hexagonal ordered Ge0.75Si0.25 (P-6m2) by MACE-MPA-0 (machine-learned potential) => volume 22.7 Å³/atom